{"formula": "aqueous Sc(OH)F(H2O)-OSc(OH)2(H2O) + HF2⁻ reaction (Sc–O cleavage, Sc2O3 cluster model)", "case": "1 M etchant, 3 more waters treated explicitly, bond from the metal to the incoming group forms first", "xc": "PBE0-D3(BJ)/SMD//B3LYP-D4", "remark": "this method missed its lab check; includes the metal's uptake of water; the metal may hold too few waters; forms with a further bridge, which can be much lower, were left out", "Gibbs energy of the fourth transition state relative to the separated reactants (Sc-O breaks, 25 °C) [kJ/mol]": -76.3, "Gibbs energy of the product complex relative to the separated reactants (25 °C) [kJ/mol]": -100.0}
{"formula": "V_Si near the SiO2/Si(001) interface, model 3", "case": "7.6 Å into the Si from interface 1, at a site bonded to 4 Si", "xc": "hybrid DFT (HSE06)", "remark": "one site in one model; shallow levels aren't counted", "stable charge with the Fermi level at the VBM of Si [e]": 1, "stable charge with the Fermi level at the CBM of Si [e]": -2}
{"formula": "transition state of the gas-phase ligand exchange Ni(CH2CHCH2)Cp + BCl3 → NiCpCl + BCl2CH2CHCH2", "case": "singlet pathway, elementary step 1 of 2", "xc": "ωB97X-D3(BJ)", "remark": "spin-contaminated", "Ni-C distance (bond that the reaction breaks) [Å]": 2.04, "Ni-C Mayer bond order (bond that the reaction breaks)": 1.20, "B-Cl distance (bond that the reaction breaks) [Å]": 1.90, "B-Cl Mayer bond order (bond that the reaction breaks)": 0.98, "Ni-Cl distance (bond that the reaction forms) [Å]": 3.03, "Ni-Cl Mayer bond order (bond that the reaction forms)": 0.15}
{"formula": "gas-phase dissociative electron attachment e⁻ + NbF4(OiPr) → NbF4 + OiPr⁻", "xc": "ωB97M-V//ωB97X-D3(BJ)", "remark": "not checked against measurements", "thermochemical threshold energy at 0 K [eV]": 2.23}
{"formula": "IrO(acac)* → Ir(acac)* + O* on the Ir(100) surface", "case": "acac: acetylacetonate", "xc": "harmonic transition-state theory on r²SCAN+rVV10//rev-vdW-DF2", "remark": "the same calculation in rev-vdW-DF2 missed its lab check on barriers", "log10 of the forward rate constant in s⁻¹ (200 °C)": 5.3, "log10 of the forward rate constant in s⁻¹ (300 °C)": 6.7, "log10 of the forward rate constant in s⁻¹ (400 °C)": 7.7, "log10 of the backward rate constant in s⁻¹ (300 °C, per site at unit coverages)": 3.9}
{"formula": "reactant complex of the gas-phase oxidative addition MoHCp(CO)2 + N2H4 → MoH(NH2)2Cp(CO)2", "case": "multiplicity = 1", "xc": "PBE0-D3(BJ)//ωB97X-D3(BJ)", "remark": "not checked against measurements", "enthalpy at 298 K relative to the separated reactants [kJ/mol]": -145.0}
{"formula": "an O vacancy near the interface of amorphous Al2O3 on monolayer WSe2", "case": "4.8 Å into the amorphous Al2O3 from interface 1, at a site bonded to 3 Al", "xc": "r²SCAN+rVV10", "remark": "one site in one model; shallow levels aren't counted; includes a wider rearrangement of the stack; a lower structure may be missing", "stable charge with the Fermi level at the VBM of monolayer WSe2 [e]": 2, "stable charge with the Fermi level at the CBM of monolayer WSe2 [e]": 0.00}
{"formula": "monoclinic HfO2", "sg": "P21/c", "case": "hydrogen–vacancy complex (H(i)–V(Hf)), N↑ − N↓ equivalent to 1 μB at q = 0 and 0 μB at q = -1", "xc": "DFT (r2SCAN)", "remark": "from an extrapolated curve; such barriers missed their lab check, and real ones can be far lower", "Marcus capture barrier (electron capture at charge 0) [eV]": 0.98}
{"formula": "HfO2:N,H in the polar Pca21 orthorhombic phase, 1.56% N and 1.56% H anion-site substitution", "case": "homogeneous switching via polar/spacer layer exchange, stress-free Hf32O62NH cell", "xc": "r²SCAN+rVV10", "remark": "not checked against measurements; another path to the same state is lower", "switching barrier [meV per formula unit]": 104.2}
{"formula": "complex of one oxygen vacancy and 2 hydrogen atoms near the m-HfO2(001)/a-SiO2 interface", "case": "z = 5.9 Å into m-HfO2, with z = 0 at interface 1", "xc": "hybrid DFT (HSE06)", "remark": "one site in one model; the passivant doesn't stay bonded at the defect", "net spin moment (charge state +3) [μB]": 1, "largest Hirshfeld spin of one atom, on Hf (charge state +3) [μB]": 0.31}
{"formula": "HfF4 (amorphous)", "case": "ligand transfer F* + HCOOH → HCOO* + HF, which hands HCOO to a top Hf atom (originally bonded to 6 F), in-plane supercell area: 1.39 nm2", "xc": "transition-state theory on rev-vdW-DF2//r²SCAN+rVV10", "remark": "r2SCAN+rVV10 missed its lab check on barriers; a lower path may exist; one site of one small amorphous model", "log10 of the rate of crossing the barrier in s⁻¹ (from the gas at 1 Torr, per free site, 350 °C)": -2.8, "log10 of the rate constant of crossing the barrier in s⁻¹ (from the adsorbed state, 150 °C)": -7.3, "log10 of the rate constant of crossing the barrier in s⁻¹ (from the adsorbed state, 250 °C)": -3.4, "log10 of the rate constant of crossing the barrier in s⁻¹ (from the adsorbed state, 350 °C)": -0.8}
{"formula": "(111) facet of SrF2", "case": "reaction Sr(dmae)* + F* → Sr vacancy + SrF(dmae)(g) (dmae = 2-dimethylaminoethoxide) at a top Sr atom (originally bonded to 7 F), in-plane supercell area: 1.29 nm2", "xc": "r²SCAN+rVV10", "remark": "not checked against measurements", "desorption energy of the etch product [eV]": 6.69}
{"formula": "amorphous SiO2 containing one OH for every six silicon atoms (simulated as Si36O75H6)", "case": "reaction Si-O + CH3OH → Si-OCH3 + H-O of one molecule with one Si-O bond, IS, molecule beside a single 1.63 Å bond chosen for low ETS, 4 O around the attacked Si and 2 Si around the leaving O, whose other bond lies at 138° to this one", "xc": "r²SCAN+rVV10", "remark": "the glass is a bond-switching model", "Bader charge of the attacked Si [e]": 3.26, "Bader charge of the leaving O [e]": -1.63, "Bader charge of the molecule's O [e]": -1.19, "Bader charge of the transferred H [e]": 0.62}
{"formula": "amorphous In-Ga-Zn oxide (In:Ga:Zn = 1:4:1)", "case": "H atom (neighbours Ga at 1.55 Å (which has 3 O); nearest O at 2.73 and 2.88 Å; H at 2.28 Å) at an O vacancy holding two H (charge 0; as two H on metals; the missing O was bonded to 3 Ga; nearest metals Ga at 2.1 Å, Ga at 2.3 Å, Ga at 2.9 Å, Zn at 3.0 Å and Ga at 3.2 Å)", "xc": "LAK on r²SCAN geometries", "remark": "such values missed their lab check, which had only other elements; a learned potential made the glass; includes a lasting rearrangement of the glass", "quadrupole coupling C_Q of ²H [MHz]": 0.078, "field-gradient asymmetry η": 0.03}
{"formula": "gaseous SiMe(NEt2)", "case": "name: (diethylamido)(methyl)silicon", "xc": "binary-encounter-Bethe (BEB) theory on G0W0 levels//ωB97X-D3(BJ)", "remark": "not checked against measurements", "electron energy at the peak of the ionization cross section [eV]": 69}
{"formula": "P6_3mc GaN with a substitutional As_N concentration of 6.1×10²⁰ cm⁻³ (1.39% of N sites)", "case": "neutral dopants on a regular lattice, r2SCAN cell of the dopant-free crystal, SOC off", "xc": "LAK on r²SCAN geometries", "remark": "not checked against measurements", "band velocity relative to the undoped band's (corrected for the array's band folding, conduction band, at the level that one electron per dopant would reach)": 1, "spectral weight kept by the unfolded band (conduction band, at the level that one electron per dopant would reach) [%]": 97, "share of the band on As (conduction band, at the level that one electron per dopant would reach) [%]": 0.5, "share of the band on the replaced atom before doping (conduction band, at the level that one electron per dopant would reach) [%]": 0.9}
{"formula": "interstitial Ru in amorphous ZrSiO4", "case": "charge state q = -1, lowest-energy site per supercell, averaged over supercells", "xc": "DFT (r2SCAN)", "remark": "this method missed its lab check; a learned potential made the glass", "distance from Ru to its nearest atom [Å]": 1.99}
{"formula": "formation of [Ru(C3H2O4)2(H2O)2]²⁻ from [Ru(C3H2O4)(H2O)4] and C3H2O4²⁻ with release of 2 H2O in aqueous solution", "case": "ligand, in any protonation state: malonate", "xc": "PBE0-D3(BJ)/SMD//B3LYP-D4 with no outer waters", "remark": "the same calculation in ωB97M-V/SMD missed its lab check; the method's mean absolute error on like measurements is 10.0 log units", "log10 of the binding constant at 25 °C": 11.0}
{"formula": "β-Si3N4(10-10) with NH2 and NH coverages of 4.5 and 4.5 nm⁻²", "case": "etch step (*N)2SiF2 + HCl(g) → (*N)SiClF2 + *NH (HCl breaking the Si-N back bond; once the site has reacted with 1 HF), lateral cell size: 1.32 nm²", "xc": "HSE06-D3(BJ)//r²SCAN+rVV10 with a ωB97M-V cluster correction", "remark": "not checked against measurements; a proton is already shared or passed in the adsorbed state", "adsorption energy before reaction (negative if bound) [eV]": -1.19}
{"formula": "aqueous ([As(C2O4)(OH)4]⁻ + 2 H⁺)/([As(C2O4)(OH)2]⁻ + 2 H2O) half-cell (n = 2)", "case": "ligand, in any protonation state: oxalate", "xc": "LC-ωPBE-D3(BJ)/SMD//B3LYP-D4 with no outer waters", "remark": "the same calculation in ωB97M-V/SMD missed its lab check; the method's mean absolute error on like measurements is 0.44 V", "standard reduction potential vs SHE [V]": 0.45}
{"formula": "tungsten adatom on the silicon/tungsten-terminated (110) face of WSi2 (C11b)", "case": "bulk-terminated surface", "xc": "RPBE + transition-state theory with r²SCAN vibrations", "remark": "the same calculation in r2SCAN missed its lab check on pure metals' adatoms; its lowest form is W on Si's site plus Si adatom; this ideal face wouldn't be stable in equilibrium; may not be converged with the cell's size", "log10 of the surface mass-transport diffusivity δD in cm³/s at 100 °C (across [-110], stoichiometric crystal)": -58.9, "log10 of the surface mass-transport diffusivity δD in cm³/s at 300 °C (across [-110], stoichiometric crystal)": -41.7, "log10 of the surface mass-transport diffusivity δD in cm³/s at 400 °C (across [-110], stoichiometric crystal)": -36.9}
{"formula": "TiSi2O6 in the amorphous state", "case": "one CO2 molecule, at one cell's bottleneck, in a ring of 2 Ti, 4 Si and 6 O atoms, centred 2.3 Å from the nearest atom of the undisturbed glass, closest contact C to O 2.51 Å, at the transition state", "xc": "r²SCAN+rVV10", "remark": "a learned potential made the glass; bonds of the glass change; for the intact gas, which may also react with the glass", "harmonic wavenumber of the guest with the glass held still (highest mode) [cm-1]": 2390, "harmonic wavenumber of the guest with the glass held still (2nd highest mode) [cm-1]": 1340, "harmonic wavenumber of the guest with the glass held still (3rd highest mode) [cm-1]": 620, "harmonic wavenumber of the guest with the glass held still (4th highest mode) [cm-1]": 610, "harmonic wavenumber of the guest with the glass held still (5th highest mode) [cm-1]": 270, "harmonic wavenumber of the guest with the glass held still (6th highest mode) [cm-1]": 210}
{"formula": "cubic (zinc-blende) ZnS(110) with a 1:1 H2S:top-layer Zn ratio, one third of the H2S split to SH + H", "case": "surface S atom (bonded to H and Zn, and to Mo of the adsorbate; accepting an H bond from S, donating an H bond to S; 0.1 Å below the adsorbate-free surface's top heavy atom) beside intact adsorbed MoO2Cl2, adsorbed at an areal density of 0.82/nm²", "xc": "PBEsol ΔSCF on r²SCAN+rVV10 geometries", "remark": "its lab check passed, but had no case like this; the surface is metastable, as it has a lower form", "core-level S 2p3/2 binding energy (from the vacuum level of the adsorbate-free surface, calibrated to one measured line) [eV]": 167.28, "core-level S 2p3/2 binding-energy shift (relative to the substrate's own line) [eV]": 0.81}
{"formula": "a shorted capacitor of polar (Pca21) ZrO2 (111) between Ru(0001) electrodes", "case": "6 cation planes thick, hcp Ru strained to fit the film, abrupt single-domain model, polarization counted from cubic fluorite, with 1/2 O removed for each outermost cation at its top interface, polarized away from the top interface", "xc": "PBEsol with a finer k-mesh on r²SCAN+rVV10 geometries", "remark": "the same calculation in HSE06 missed its lab check", "electron barrier (interface that the polarization points away from) [eV]": 1.19, "electron barrier (interface that the polarization points toward) [eV]": 1.55, "hole barrier (interface that the polarization points away from) [eV]": 2.60, "hole barrier (interface that the polarization points toward) [eV]": 2.24}
{"formula": "diamond cubic Si", "sg": "Fd-3m", "case": "antimony–gallium complex (Sb(Si)–Ga(Si)), most stable geometry for each charge state", "xc": "hybrid DFT (HSE06)", "lowest principal value of the elastic dipole (positive if it expands the crystal) (charge 0) [eV]": 8.5, "middle principal value of the elastic dipole (positive if it expands the crystal) (charge 0) [eV]": 9.1, "highest principal value of the elastic dipole (positive if it expands the crystal) (charge 0) [eV]": 9.1}
{"formula": "interstitial Ag in amorphous SiOCN containing 11% H", "case": "Fermi energy at midgap", "xc": "DFT (r2SCAN)", "remark": "not checked against measurements; the glass is a bond-switching model", "most stable charge state [e]": 1}
{"formula": "HfB2", "sg": "P6/mmm", "case": "interstitial iron (Fe(i)) diffusion", "xc": "DFT (r2SCAN)", "remark": "a structure wasn't relaxed in its final electronic state", "Bader charge of Fe (at the transition state) [e]": -0.35, "magnetic moment of Fe (at the transition state) [μB]": 0, "relaxation volume (at the transition state) [Å³]": 17.5, "shortest Fe-B distance (at the transition state) [Å]": 1.95, "shortest Fe-Hf distance (at the transition state) [Å]": 1.98}
{"formula": "indium gallium oxide (amorphous, 1 In per 2 Ga)", "case": "In atom (bonded to 6 O; 3.43 Å from the defect) at interstitial H (charge -1; as a hydroxyl; nearest metals Ga at 2.5 Å, In at 2.7 Å, Ga at 2.8 Å, Ga at 3.0 Å and In at 3.1 Å)", "xc": "DFT (r2SCAN)", "remark": "not checked against measurements; a learned potential made the glass; metals trap two of the electrons, and in HSE06 such forms are almost never as stable as charge +1; without the cell's charged background, about 0.2 eV higher per unit of positive charge; with the core hole its sign may differ", "initial-state In 1s binding-energy shift (relative to its element's mean in the defect-free film) [eV]": 0.05, "initial-state In 1s binding-energy shift (relative to the same atom without the defect) [eV]": -0.04}
{"formula": "gaseous MoMe6", "case": "name: hexamethylmolybdenum", "xc": "CCSD(T)//ωB97X-D3(BJ)", "remark": "not checked against measurements", "vertical ionization energy [eV]": 8.72, "adiabatic ionization energy (the cation is in loosely held pieces) [eV]": 5.78}
{"formula": "IrAl", "sg": "Pm-3m", "case": "bound Ar–vacancy pair, with the vacancy on the Ir site,", "xc": "PBEsol on rescaled r²SCAN geometries", "remark": "not checked against measurements; the real crystal is probably full of vacancies, unlike this ideal one; the small cell strains the interstitial, raising its energy", "log10 of the vacancies per host atom needed to trap half of the Ar (100 °C)": -92.1, "log10 of the vacancies per host atom needed to trap half of the Ar (400 °C)": -51.0, "log10 of the vacancies per host atom needed to trap half of the Ar (800 °C)": -31.9}
{"formula": "the reaction Ta(NH)I3* + H* → Ta(NH)I2* + HI* on N-terminated ε-TaN(10-11)", "xc": "harmonic transition-state theory on rev-vdW-DF2", "remark": "this method missed its lab check on barriers; a pose with a barely broken bond is lower; the barrier may be far too high, as the path may not begin at the reactant's lowest pose", "log10 of the forward rate constant in s⁻¹ (200 °C, per site at unit coverages)": -13.0, "log10 of the forward rate constant in s⁻¹ (300 °C, per site at unit coverages)": -8.4, "log10 of the forward rate constant in s⁻¹ (400 °C, per site at unit coverages)": -5.2}
{"formula": "a-InGaZnO (In:Ga:Zn = 3:1:2)", "case": "O atom (bonded to 3 Ga; 2.55 Å from the defect) at an O vacancy with one H 2.0 Å away (charge -1; as H on metal; the missing O was bonded to 3 In; the metals nearest to the vacant site are In at 1.7 Å, In at 1.7 Å, In at 2.2 Å, Ga at 3.6 Å and Ga at 3.6 Å)", "xc": "DFT (r2SCAN)", "remark": "not checked against measurements; a learned potential made the glass; metals trap two of the electrons, and in HSE06 such forms are almost never as stable as charge +1; without the cell's charged background, about 0.2 eV higher per unit of positive charge; with the core hole its sign may differ", "initial-state O 1s binding-energy shift (relative to its element's mean in the defect-free film) [eV]": 0.35, "initial-state O 1s binding-energy shift (relative to the same atom without the defect) [eV]": -0.46}